Formula, Symmetry, System, Functional, Remark, Result
o-phase HfO₂(100) on an amorphous SiO₂ layer, -, mean line of the regular Hf atoms inside the orthorhombic HfO2 in a stack, PBEsol ΔSCF on HSE06 geometries, one small model of the interface, "difference of the Hf 4f binding energy from that of gaseous HfF4 (the solid's counted from the valence band maximum of orthorhombic HfO2, and the gas's from the vacuum level) -10.56 eV"
the gas-phase dissociation PHCl⁺ → PCl⁺ + H, -, -, ωB97M-V//ωB97X-D3(BJ), not checked against measurements, dissociation energy at 0 K 3.15 eV
substrate-free film of 6 cation layers cut parallel to (0001) from a wurtzite-type GaN crystal (P63mc), -, bare surfaces, r2SCAN+rVV10, "not checked against measurements; unsure, as the film's gap is nearly or fully closed in r2SCAN+rVV10; rough", energy of a triplet state above the singlet 0.9 eV
C interstitial impurity inside a free-standing octahedral (1T) SnS₂ monolayer, -, -, r2SCAN+rVV10, such values missed their lab check, transition level above valence band (+2/+1) 0.80 eV; transition level below conduction band (+2/+1) 1.15 eV; transition level relative to the vacuum level (+2/+1) -6.31 eV
gas-phase dissociative ionization e⁻ + Co(MeCp)(CO)2 → Co(CO)2 + MeCp⁺ + 2 e⁻, -, -, PBE0-D3(BJ)//ωB97X-D3(BJ), not checked against measurements; a ground state's spin is unsure, thermochemical threshold energy at 0 K 11.24 eV
low quartz (silicon dioxide), -, "defect pair of gallium incorporated on the silicon sublattice and an interstitial hydrogen atom, charge -1, spin 1/2, about C1 symmetry, nucleus: O with 1 Si at 1.59 Å, 1 H at 1.66 Å and 1 Ga at 1.93 Å, 1.93 Å from the atom with the most spin", r2SCAN on HSE06 geometries, "this charge is never the stable one; the sign means little, as η is near 1", quadrupole coupling eQVzz/h of ¹⁷O 3.36 MHz
Ta(CH₃O)₅ adsorbed on Al-terminated Al₃Ta(110) with 17.2 × 10¹⁴ atoms/cm² of predeposited Al, -, 1.86 nm² of surface per periodic cell, optB88-vdW//rev-vdW-DF2, the same calculation in rev-vdW-DF2 missed its lab check on clean surfaces, adsorption energy (negative if bound) -2.33 eV
TiO₂ crystallized in the anatase phase, -, "+2% biaxially strained (112) film, C2/c structure, axes as in the parent anatase cell, a ≤ b, single-domain fixed-strain response at 0 K", LDA, the same calculation in r2SCAN+rVV10 missed its lab check, permittivity between fields of ±1 MV/cm (normal to the film) 43.7; polarization induced by 1 MV/cm (normal to the film) 3.78 μC/cm²; energy density stored at 1 MV/cm (normal to the film) 1.89 J/cm³
"(Mg, H) co-doped rutile TiO₂ (1 Ti-site Mg and 2 interstitial H in 16 f.u.)", -, "lowest-energy configuration found, zero stress, space group P1̄, axes of the ideal rutile cell with a ≤ b", PBEsol on r2SCAN+rVV10 geometries, this method missed its lab check; the rutile cell can't hold a distortion that may lower it, optical permittivity along a 6.61; optical permittivity along b 6.70; optical permittivity along c 7.96
moly disilicide, I4/mmm, "structure type C11b, tensile axis [100], superposed hydrostatic tension held at 2 GPa, other stresses relaxed, hydrostatic state taken as zero stress and strain", r2SCAN, past the first instability in r2SCAN, stiffness of the softest long-wavelength acoustic wave (at 15% tensile strain) 67.9 GPa
Cu substituting for Al at the coincidence interface of Al-terminated θ-CuAl2(001) with TiN(001), -, "antisite replacing Al, d = 1.7 Å from the interface plane, antisite density 1/0.72 nm⁻², coincidence cell 1:4, twist 0°, ε(TiN) = 0.3%, 0.3%", r2SCAN, "not checked against measurements; an idealized interface, with no sites tried inside the TiN; the antisite atom relaxes over 1 Å off that site", segregation energy from a substitutional site in bulk CuAl2 (negative if bound) -0.38 eV
"hydroxylated monoclinic HfO2(-111), with 2.3 terminal OH and 2.3 bridging OH per nm²", -, "surface O atom (bonded to 3 Hf, and to Hf of the adsorbate; 1.5 Å below the adsorbate-free surface's top heavy atom) beside the adsorbed product of the step O-HfCl3* + H2O → O-HfCl2(OH)* + HCl (earlier: HfCl4 binds at O-H and loses Cl as HCl), coverage 0.76 per nm²", HSE06 ΔSCF on r2SCAN+rVV10 geometries, "its lab check passed, but had no case like this; the product may have lower forms", "core-level O 1s binding energy (from the vacuum level of the adsorbate-free surface, calibrated to one measured line) 535.14 eV; core-level O 1s binding-energy shift (relative to the substrate's own line) -0.05 eV"